First-principles data

According to r2SCAN+D3(BJ)-ATM, Sc<sub>2</sub>SbSe (Pmmn, no. 59) has a mean density of states in a window of roughly ±0.2 eV centred on E<sub>F</sub> of 0.432 states/eV per atom. At the DFT (PBEsol) level, NbW<sub>2</sub>Mo<sub>4</sub> (C2/m, no. 12) (under 12 GPa) shows a mean density of states in a window of roughly ±0.2 eV centred on E<sub>F</sub> of 0.486 states/eV per atom. According to r2SCAN meta-GGA, TaRhCoPt (Pmmm, no. 47) (-0.5% strain applied along the [001] axis) has a mean density of states in a window of roughly ±0.2 eV centred on E<sub>F</sub> of 0.295 states/eV per atom, an average electron speed at the Fermi level of 3.899 10⁵ m/s, a spin polarisation in the vicinity of the Fermi level of -64.15 %, a largest single-site spin moment (m<sub>max</sub>) of 1.212 Bohr magnetons, a total energy per atom referenced to zero strain of 0.328 meV atom⁻¹ and a uniaxial stress (tension positive) of -1.459 GPa. According to r2SCAN+D3(BJ)-ATM, Ta<sub>3</sub>W<sub>3</sub>Ti<sub>2</sub> (Immm, no. 71) (under 4 GPa) has a mean density of states in a window of roughly ±0.2 eV centred on E<sub>F</sub> of 0.986 states/eV per atom.